Calculated properties

Calculations on NbTa$_3$O$_{10}$ (Pmm2) (+1% biaxial strain in the (001) plane) with DFT-PBE yield a harmonic mean of the directional hole effective masses of 1.871 m0, a strain energy per atom of 2.559 meV per atom and an average in-plane stress (σ$_{xx}$ + σ$_{yy}$)/2 (tensile > 0) of 3.541 GPa. Calculations on Ge2Si (Imm2) with DFT-PBE yield a harmonic mean of the directional hole effective masses of 0.092 m0. Calculations on Al$_4$SeS$_3$ (P3m1) with PBEsol+D3(BJ) yield a harmonic mean of the directional hole effective masses of 0.539 m0. Calculations on Al$_3$Ga$_5$Se$_8$ (P3m1) (-1% biaxial strain in the (0001) plane) with PBE+D3(BJ) yield a harmonic mean of the directional hole effective masses of 0.339 m0, a strain energy per atom of 1.761 meV per atom and an average in-plane stress (σ$_{xx}$ + σ$_{yy}$)/2 (tensile > 0) of -1.173 GPa. Calculations on TiZrPbSnO$_6$ (Imm2) (+2.4% biaxial strain in the (001) plane, other dimensions held) with DFT-PBEsol yield a harmonic mean of the directional hole effective masses of 0.626 m0, a strain energy per atom of 13.86 meV per atom and an average in-plane stress (σ$_{xx}$ + σ$_{yy}$)/2 (tensile > 0) of 6.907 GPa. With DFT-PBE, we obtain for AlYN$_2$ (R$\bar{3}$m) a harmonic mean of the directional hole effective masses of 0.397 m0. With DFT (LDA), we obtain for AlGaSc$_2$O$_6$ (R3) (remark: doubtful) a harmonic mean of the directional hole effective masses of 1.937 m0. With DFT-r2SCAN, we obtain for Al$_2$BN$_3$ (P6$_3$mc) a harmonic mean of the directional hole effective masses of 0.834 m0. With DFT-PBEsol, we obtain for Mg$_2$PbSeTe$_2$ (Imm2) (-1% uniaxial strain along [010]) (remark: doubtful) a harmonic mean of the directional hole effective masses of 0.917 m0. With DFT-PBEsol, we obtain for InSc$_2$Y$_3$N$_6$ (P2/m) (-1.5% uniaxial strain along [100]) a harmonic mean of the directional hole effective masses of 0.457 m0, a strain energy per atom of 2.773 meV per atom and a tension-positive uniaxial stress of -4.448 GPa. Calculations on Zn$_3$Mg$_3$As$_4$ (P$\bar{4}$2m) with DFT-r2SCAN yield a harmonic mean of the directional hole effective masses of 0.189 m0. With DFT-r2SCAN, we obtain for Ta$_2$SrBa$_3$O$_9$ (P$\bar{3}$m1) (remark: doubtful) a harmonic mean of the directional hole effective masses of 1.658 m0. Calculations on 1T-HfS2 (P-3m1) (-2% uniaxial strain along [1-100]) with DFT (LDA) yield a harmonic mean of the directional hole effective masses of 0.538 m0. With DFT-r2SCAN, we obtain for LaFeAl2O6 (R32) (remark: not the ground state) a harmonic mean of the directional hole effective masses of 1.363 m0 and a maximum site-projected spin moment of 4.061 μ_B. With DFT-PBEsol, we obtain for PdK$_2$C$_2$ (P$\bar{3}$m1) (-2.25% biaxial strain in the (10-10) plane, other dimensions held) (remark: doubtful) a harmonic mean of the directional hole effective masses of 0.648 m0. With revPBE+D3, we obtain for ZnCdMg$_6$Se$_8$ (Cmmm) (remark: doubtful) a harmonic mean of the directional hole effective masses of 0.490 m0. With DFT-PBE, we obtain for GaAl3As4 (Cm) (+4.5% shear strain between [001] and [010]) a harmonic mean of the directional hole effective masses of 0.229 m0. Calculations on a sheet of InGaS2 (+1% uniaxial strain along a shortest lattice vector) with GLLB-SC yield a harmonic mean of the directional hole effective masses of 3.656 m0. With DFT-PBEsol, we obtain for Ag3AsS3 (R3c) a harmonic mean of the directional hole effective masses of 0.473 m0. With DFT-PBEsol, we obtain for nickel(II) carbonate (NiCO$_3$) (R$\bar{3}$c) (remark: doubtful) a harmonic mean of the directional hole effective masses of 3.078 m0. Calculations on InAl$_2$N$_3$ (P$\bar{3}$m1) (-2% biaxial strain in the (0001) plane) with DFT (LDA) yield a harmonic mean of the directional hole effective masses of 0.735 m0. With DFT-PBEsol, we obtain for Ga$_4$InP$_5$ (I$\bar{4}$m2) (on the lattice of InGa4As5) a harmonic mean of the directional hole effective masses of 0.111 m0. With rSCAN, we obtain for a 2D form of CdSnS$_2$ (on the lattice of SnCdSe2) a harmonic mean of the directional hole effective masses of 0.672 m0. With DFT-PBE, we obtain for lithium metatitanate (Li$_2$TiO$_3$) (C2/c) (-2.4% biaxial strain in the (001) plane, other dimensions held) (remark: doubtful) a harmonic mean of the directional hole effective masses of 1.258 m0. With DFT-PBE, we obtain for GeSiO4 (C2) (+2.4% uniaxial strain along [100], other dimensions held) a harmonic mean of the directional hole effective masses of 2.148 m0, a strain energy per atom of 1.483 meV per atom and a tension-positive uniaxial stress of 1.635 GPa. Calculations on Ti$_5$ZrN$_4$O$_6$ (Cm) (-1% biaxial strain in the (001) plane) with DFT-PBE yield a harmonic mean of the directional hole effective masses of 0.900 m0, a strain energy per atom of 3.166 meV per atom and an average in-plane stress (σ$_{xx}$ + σ$_{yy}$)/2 (tensile > 0) of -3.879 GPa. Calculations on zinc-blende AlP (F-43m) with PBE+D4 yield a harmonic mean of the directional hole effective masses of 0.355 m0. With DFT-r2SCAN, we obtain for ZnCa$_3$O$_4$ (Pm$\bar{3}$m) a harmonic mean of the directional hole effective masses of 1.085 m0 and an energy difference ΔE with respect to the Imm2 phase of -55.11 meV per atom. Calculations on marcasite iron(II) disulfide (Pnnm) with DFT-r2SCAN yield a harmonic mean of the directional hole effective masses of 0.830 m0. Calculations on MgSiO3 (Cm) (at 5 GPa) with DFT-PBEsol (remark: doubtful) yield a harmonic mean of the directional hole effective masses of 1.582 m0. Calculations on LuSi$_2$TaO$_8$ (I$\bar{4}$m2) with DFT-PBEsol (remark: doubtful) yield a harmonic mean of the directional hole effective masses of 5.455 m0. With DFT-PBEsol, we obtain for GaInS$_3$ (R3c) a harmonic mean of the directional hole effective masses of 0.611 m0, a Hill shear modulus of 24.40 GPa, a polycrystalline Young's modulus (Hill) of 66.63 GPa, an elastic stiffness c11 of 135.6 GPa and an elastic stiffness c12 of 79.38 GPa.